| Compound | Symmetry | System | Functional | Magnetic moment [μB per atom] |
|---|---|---|---|---|
| PdCo8 | I4/mmm | +3% biaxial strain in the (001) plane | PBEsol+SOC | 1.53 |
| Ba2MnZn2As2O2 | I4/mmm | -1% (001) biaxial strain | r²SCAN | 0.54 |